YScAgCu, (110)-oriented film, about 10 Å thick, with Lu for the outermost Y / DFT-HSE06 / density of states within about 0.2 eV of the Fermi level 0.689 states/eV per atom
Mg₉In₄ (I4/m), neutral Mg_{In} center, 39-atom cell / DFT-r2SCAN / density of states within about 0.4 eV of the Fermi level 0.367 states/eV per atom
Cu₃AsSSe₃ (Cm), Bi_{As} center, 1 in 4 / PET-OMAD-S (machine-learned potential) / substitution energy -0.1 eV
Mg₂TiIr₅B₂ (P4/mbm), Nb_{Ti} center, 1 in 4 / DFT-r2SCAN / lattice constant a 9.488 Å / lattice constant c 2.951 Å / mean distance from the doped site to its 8 nearest neighbours 2.638 Å / change in volume per atom 0.778 %
CaH12O6Cl2 (P321), neutral O vacancy (4-fold site), 42-atom cell, from the pure elements / DFT-PBEsol / formation energy 3.5 eV
Ca2Pt3PdSi4 (C222), Sb substituting for Si (site 2 of 3), 1 in 12 / DFT-PBEsol / substitution energy 1.2 eV
TaIr₈ (I4/mmm), (110) face, 11.6 Å film / DFT-r2SCAN / work function 5.2 eV
V₄N₃ (I4/mmm), (100) face, 6.1 Å film / DFT-PBEsol / surface energy 1.6 J/m2
1T-hafnium(IV) sulfide (P3̄m1), ultrathin sheet, 2 layers / PET-OMAD-S+D3(BJ) (machine-learned potential) / cleavage energy 0.7 J/m2
MnFeSi (P-62m), (10-10) surface, 16.4 Å film / DFT-HSE06 / magnetic moment 1.8 μB/atom
HfRhAs (P6̄2m) / DFT-HSE06 (remark: doubtful: it includes the strain energy of another functional's geometry) / formation energy -1.2 eV/atom
Ti7Rh (Immm), (100) surface, 7.7 Å film / vdW-DF2 / work function 3.1 eV
RuNiSi (Pnma) / PBEsol+DMFT / largest lasting moment of a d shell in the paramagnet 0.171 μB / largest instantaneous moment of a d shell 1.469 μB / mass enhancement of the quasiparticles 1.272
Pd₃Ni (C2/m), Fe_{Pd} center (site 1 of 3), 1 in 24 / DFT-PBEsol / substitution energy -0.6 eV
Pd₇Ag₂ (P3̄1m), (101̄0) face, 8.3 Å film / DFT-HSE06 / calculated band gap 0.0 eV
Ba₄PdCuZn₂ (P6̄m2), (112̄0) face, 8.9 Å film / DFT-r2SCAN / work function 2.5 eV